Calculated properties

We ran r2SCAN ΔSCF on an O atom (neighbours In at 2.15 Å (which has 6 O), In at 2.21 Å (5 O), In at 2.34 Å (5 O), In at 2.40 Å (5 O); 2.6 Å from the defect) at interstitial H (charge -1; as H on metal; nearest metals In at 1.9 Å, In at 2.0 Å, In at 2.2 Å, Zn at 2.9 Å and Ga at 3.2 Å) in amorphous multicomponent oxide with In, Ga and Zn cations in a mole ratio of 2:2:1 (remark: not checked against measurements; a learned potential made the glass; usually not the lowest form at this charge; without the cell's charged background, about 0.2 eV higher per unit of positive charge) and found that its O 1s binding energy relative to the average for oxygen in the defect-free film is -0.44 eV.
We ran RPBE ΔSCF on r2SCAN+rVV10 geometries on an O atom (bonded to Mo) of intact adsorbed MoOCl4 on bare Cu(111) (coverage 1.14 per nm²) (remark: not checked against measurements; at best metastable, as a reacted form is lower; a charge-transfer final state, so the main line may lie higher) and found that its O 1s core-electron binding energy shift (ΔCEBE) relative to O bound to Mo in an isolated MoOCl₄ molecule once the adsorbate-free substrate's work function is added is -3.39 eV.
We ran PBEsol ΔSCF on HSE06 geometries on an O atom (bonded to 2 Si at 1.63 to 1.64 Å with an angle of 132°; 2.5 Å from the defect's centre; 2.8 Å into the amorphous SiO2 from the interface) at an O vacancy (charge 0; 2.7 Å into the amorphous SiO2 from the interface) in a stack of structural model 3 of SiO₂ on (001)-oriented Si (remark: atoms' shifts narrowly missed their lab check; one small model of the interface) and found that its O 1s CLS vs. mean BE inside defect-free a-SiO₂ is -0.49 eV, its initial-state term of the O 1s XPS chemical shift, measured from the mean peak position within the amorphous SiO₂ layer of the model without the defect is -0.13 eV and its total minus initial-state O 1s BE shift, both measured from the mean line inside the amorphous SiO₂ with the defect absent is -0.36 eV.
We ran LAK ΔSCF on r2SCAN geometries on an O atom (neighbours Ga at 2.04 Å (which has 5 O), In at 2.08 Å (5 O), In at 2.09 Å (5 O), Zn at 2.26 Å (5 O); 2.48 Å from the defect) at interstitial H (charge -1; as H on metal; nearest metals Zn at 1.6 Å, Ga at 1.8 Å, Ga at 2.7 Å, In at 3.1 Å and Ga at 3.3 Å) in amorphous InGaZnO4 (remark: not checked against measurements; a learned potential made the glass; usually not the lowest form at this charge; without the cell's charged background, about 0.2 eV higher per unit of positive charge) and found that its O 1s binding energy relative to the average for oxygen in the defect-free film is -0.41 eV.
We ran HSE06 ΔSCF on r2SCAN geometries on an Au dopant on a Hf site (Au_Hf) in m-hafnium oxide (charge +1, atom: O with 1 Au at 1.98 Å and 2 Hf at 2.10 to 2.13 Å, 2.0 Å from the defect) (remark: such values missed their lab check) and found that its O 1s core-level shift relative to the same site in the perfect crystal is 1.11 eV and its ΔEB(O 1s) relative to the perfect-crystal O site average is 0.85 eV.
We ran HSE06 ΔSCF on r2SCAN geometries on a Ni dopant on a Sn site (Ni_Sn) in rutile tin dioxide (charge 0, atom: O with 1 Ni at 1.93 Å and 2 Sn at 2.08 to 2.09 Å, 1.9 Å from the defect) (remark: such values missed their lab check) and found that its binding-energy shift of the O 1s photoemission peak from its position in the defect-free material is -0.30 eV.
We ran r2SCAN ΔSCF on an O atom (of a hydroxyl; neighbours Ga at 1.85 Å (which has 4 O), In at 2.13 Å (5 O); H at 0.999 Å; 1.0 Å from the defect) at interstitial H (charge -1; as a hydroxyl; nearest metals Ga at 2.5 Å, Ga at 2.6 Å, Ga at 2.6 Å, In at 2.7 Å and Ga at 3.4 Å) in amorphous multicomponent oxide with In, Ga and Zn cations in a mole ratio of 1:2:1 (remark: a learned potential made the glass; metals trap two of the electrons, and in HSE06 such forms are almost never as stable as charge +1; includes a lasting rearrangement of the glass; without the cell's charged background, about 0.2 eV higher per unit of positive charge) and found that its O 1s binding energy relative to the average for oxygen in the defect-free film is 1.06 eV.
When an O atom (bonded to 3 Hf at 2.00 to 2.10 Å; 3.4 Å into the amorphous HfO2 from the electrode's outer plane) in a stack of Pt(111)/a-HfO₂/Pt(111) is calculated with PBEsol ΔSCF on r2SCAN geometries (remark: atoms' shifts narrowly missed their lab check; one small model of the interface; the stack has a lower, rebuilt form; the shift's zero is unsure by a few tenths of an eV), the O 1s core-electron binding energy shift (ΔCEBE), zeroed at the mean for amorphous HfO₂ lying 3 to 5.5 Å from the metal is -0.23 eV, the initial-state part of the O 1s XPS chemical shift, measured from the mean peak position 3–5.5 Å away from the metal in the amorphous HfO₂ is -0.22 eV and the O 1s binding-energy shift due to final-state effects (reference: average line in amorphous HfO₂, 3 to 5.5 Å from the metal) is -0.01 eV.
We ran PBEsol ΔSCF on HSE06 geometries on an O atom (bonded to 1 Si at 1.63 Å and 2 Al at 1.87 to 1.88 Å; 2.5 Å from the defect's centre; 1.1 Å into the amorphous Al2O3 from the interface) at an O vacancy with added F (charge +1; 0.3 Å into the amorphous Al2O3 from the interface) in a stack of Al₂O₃ on SiO₂ (both amorphous) (remark: atoms' shifts narrowly missed their lab check; one small model of the interface; includes a wider rearrangement of the stack) and found that its EB(O 1s, with defect) − EB(O 1s, same atom without defect) is 1.38 eV, its initial-state O 1s binding energy shift relative to the same atom in the defect-free structure is 1.26 eV and its final-state relaxation contribution to the O 1s BE shift vs. the same atom with no defect is 0.12 eV.
We ran PBEsol ΔSCF on r2SCAN geometries on N on O's site next to a vacancy of O in HfZrO4 (Pc) (polar orthorhombic phase, Hf and Zr in alternate (001) planes, charge -1, on the O site with 2 Hf at 2.12 to 2.24 Å and 2 Zr at 2.15 to 2.26 Å and the O site with 2 Hf at 2.13 to 2.25 Å and 2 Zr at 2.13 to 2.26 Å, atom: O with 2 Zr at 2.10 to 2.15 Å and 1 Hf at 2.12 Å, 4.3 Å from the defect) (remark: such values missed their lab check) and found that its O 1s core-level shift relative to the same site in the perfect crystal is -0.29 eV and its ΔEB(O 1s) relative to the perfect-crystal O site average is -0.51 eV.
We ran HSE06 ΔSCF on r2SCAN+rVV10 geometries on an O atom (in C5H8O2; bonded to H and C; accepting an H bond from O, donating an H bond to O) of reacted acetylacetone (enol) (inserted into a surface Si-Si bond) on Si(100)-(2×1) with every dimer capped by one OH and one H, the OH groups aligned on one side of the row (θ = 0.85 nm⁻²) (remark: not checked against measurements; other products may be lower) and found that its core-level O 1s binding-energy shift (relative to O bonded to H and C in gaseous Hacac) is -1.07 eV.
We ran r2SCAN ΔSCF on an O atom (bonded to 2 Hf at 1.98 to 2.00 Å and 1 La at 2.21 Å; bonded to the added La; 2.4 Å into the monoclinic HfO2(010) from the electrode's outer plane) at La on Ti's site (0.5 Å outside the electrode's outer plane) in a stack of m-phase HfO₂(010) film between TiN(001) contacts with 3.7 added oxygen atoms per square nanometer (remark: atoms' shifts narrowly missed their lab check; one small model of the interface; the shift's zero is unsure by a few tenths of an eV) and found that its ΔEB(O 1s) with respect to the mean EB 3 to 5.5 Å from the metal in monoclinic HfO₂(010) without the defect is -0.45 eV.
We ran PBEsol ΔSCF on r2SCAN+rVV10 geometries on an O atom (bonded to 2 Si of the surface) of reacted RuO4 (split into O3Ru (on Ge and Si) and O (on Si)) on H-terminated Si₀.₅Ge₀.₅(100)-(2×1) (one H per dimer atom) (θ = 0.82 nm⁻²) (remark: not checked against measurements; one random arrangement of the alloy; other products may be lower) and found that its O 1s CLS vs. Ru-bonded O in gas-phase RuO₄ is -3.59 eV.
We ran LAK ΔSCF on r2SCAN geometries on an O atom (bonded to 2 Zr at 2.13 to 2.16 Å and 2 Hf at 2.17 to 2.22 Å; 2.9 Å from the defect's centre; 4.3 Å into the orthorhombic Hf0.5Zr0.5O2 from the electrode's outer plane that the polarization points towards) at C on O's site (1.4 Å outside the electrode's outer plane that the polarization points towards) in a stack of orthorhombic Hf₀.₅Zr₀.₅O₂ slab between the (111) surfaces of two TiN electrodes, with a further 5.6 O atoms per square nanometre (remark: atoms' shifts narrowly missed their lab check; one small model of the interface; the oxide has a head-to-head domain wall; the shift's zero is unsure by a few tenths of an eV) and found that its core-level O 1s binding-energy shift (relative to the mean line 3 to 5.5 Å from the metal in the orthorhombic Hf0.5Zr0.5O2 without the defect) is -0.16 eV.
When an O atom (bonded to 1 Al at 1.81 Å and 2 Ti at 1.88 to 1.97 Å; 3.0 Å from the defect's centre; 1.8 Å into the amorphous Al2O3 from the electrode's outer plane) at interstitial O (2.1 Å into the amorphous Al2O3 from the electrode's outer plane) in a stack of amorphous Al2O3 between TiN(001) electrodes with 5.2 more O per nm² is calculated with LAK ΔSCF on r2SCAN geometries (remark: atoms' shifts narrowly missed their lab check; one small model of the interface; the stack has a lower, rebuilt form; includes a wider rearrangement of the stack; atoms move off their sites; the shift's zero is unsure by a few tenths of an eV), the ΔEB(O 1s) relative to the mean EB 3 to 5.5 Å from the metal in amorphous Al₂O₃ without the defect is -0.54 eV.
We ran PBEsol ΔSCF on r2SCAN+rVV10 geometries on an O atom (bonded to C, and to 2 Al of the surface) of intact adsorbed HCHO on pristine NiAl (110) facet (θ = 1.08 nm⁻²) (remark: not checked against measurements) and found that its O 1s core-electron binding energy shift (ΔCEBE) relative to O bound to C in an isolated HCHO molecule once the adsorbate-free substrate's work function is added is -3.41 eV.
We ran PBEsol ΔSCF on r2SCAN geometries on an O atom (bonded to 4 Al at 1.77 to 2.22 Å; 5.4 Å into the amorphous Al2O3 from the electrode's outer plane) in a stack of amorphous Al2O3 between W(110) electrodes with 6.2 more O per nm² (remark: atoms' shifts narrowly missed their lab check; one small model of the interface; the stack has a lower, rebuilt form; the shift's zero is unsure by a few tenths of an eV) and found that its O 1s core-electron binding energy shift (ΔCEBE), zeroed at the mean for amorphous Al₂O₃ lying 3 to 5.5 Å from the metal is -0.10 eV, its initial-state part of the O 1s XPS chemical shift, measured from the mean peak position 3–5.5 Å away from the metal in the amorphous Al₂O₃ is -0.19 eV and its O 1s binding-energy shift due to final-state effects (reference: average line in amorphous Al₂O₃, 3 to 5.5 Å from the metal) is 0.09 eV.
When an O atom (bonded to 2 Si at 1.59 to 1.74 Å with an angle of 125°; 3.4 Å from the defect's centre; 1.4 Å into the amorphous SiO2 from the interface) at an O vacancy with added F (charge -1; 3.8 Å into the amorphous SiO2 from the interface) in a stack of SiO₂ on Si₀.₇₅Ge₀.₂₅(001) pseudomorphic to Si is calculated with HSE06 ΔSCF (remark: atoms' shifts narrowly missed their lab check; one small model of the interface; the alloy is an ordered stand-in), the O 1s CLS vs. mean BE inside defect-free a-SiO₂ is -2.09 eV.
When a hydroxyl's O at an O vacancy holding two H (charge +2) in amorphous multicomponent oxide with In, Ga and Zn cations in a mole ratio of 5:1:3 is calculated with HSE06 ΔSCF on r2SCAN geometries (remark: a learned potential made the glass; without the cell's charged background, about 0.2 eV higher per unit of positive charge; some sites include a lasting rearrangement of the glass), the mean O 1s core-level binding-energy shift over 4 sites (relative to the O mean in the defect-free film) is 1.44 eV, the O 1s binding energy minus its mean over O atoms in the defect-free film, lowest of 4 sites is 0.98 eV and the XPS binding-energy shift of O 1s from the oxygen average in the defect-free film (highest value among 4 sites) is 1.68 eV.
We ran RPBE ΔSCF on r2SCAN+rVV10 geometries on an O atom (in CH3O2S; bonded to S, and to W of the surface; one of 2 alike) of reacted MeSO3H (split into CH3O2S (on W) and OH (on W)) on pristine W(110) (θ = 0.88 nm⁻²) (remark: not checked against measurements; other products may be lower) and found that its core-level O 1s binding-energy shift (relative to O bonded to S in gaseous MeSO3H, after adding the adsorbate-free surface's work function) is -2.32 eV.
When a S dopant on an O site (S_O) in cubic indium oxide (charge 0, atom: O with 4 In at 2.15 to 2.23 Å, 2.9 Å from the defect) is calculated with r2SCAN ΔSCF (remark: such values missed their lab check), the binding-energy shift of the O 1s photoemission peak from its position in the defect-free material is -0.23 eV, the initial-state contribution to the O 1s core-level shift relative to the perfect crystal is -0.17 eV and the final-state relaxation contribution to the O 1s BE shift from the perfect-lattice value is -0.06 eV.
When an O atom (bonded to 2 Si and Ti of the surface) of reacted O3 (split into 3 × O (on Si and Ti)) on clean C54 TiSi₂(001) surface (θ = 0.64 nm⁻²) is calculated with r2SCAN ΔSCF on r2SCAN+rVV10 geometries (remark: not checked against measurements; the thin slab distorts; the surface is metastable, as it has a lower form; other products may be lower), the O 1s binding energy shift relative to O bonded to O in gas-phase O₃, after adding the work function of the adsorbate-free surface is -6.33 eV, the initial-state O 1s CLS vs O bonded to O in O₃(g), with the adsorbate-free surface work function Φ added is -2.68 eV and the final-state contribution ΔE_final to the O 1s BE shift from O bonded to a neighboring O in gaseous O₃ (vacuum-referenced by adding the adsorbate-free surface's work function) is -3.65 eV.
When an O atom (in C7H12HfNO; bonded to H and Hf; accepting an H bond from O, donating an H bond to O) of the adsorbed product of the step O-Hf(C5H5)(NMe2)2* + H2O → O-Hf(C5H5)(NMe2)(OH)* + HNMe2 (earlier: HfCp(NMe2)3 binds at O-H and loses NMe2 as HNMe2) on (101)-oriented α-cristobalite SiO₂ with a single-silanol surface concentration of 4.9 × 10¹⁴ cm⁻² (θ = 0.61 nm⁻²) is calculated with HSE06 ΔSCF on r2SCAN+rVV10 geometries (remark: not checked against measurements; the product may have lower forms), the XPS chemical shift of O 1s vs. O bonded to 2 H in H₂O(g) is -2.65 eV.
We ran PBEsol ΔSCF on HSE06 geometries on the mean line of the regular O atoms inside the amorphous Al2O3 in a stack of HfO₂ on Al₂O₃ (both amorphous) (remark: one small model of the interface; the band offset between the layers probably has the wrong sign) and found that its EB − ⟨EB⟩ for O 1s (average taken inside the amorphous HfO₂) is 0.76 eV.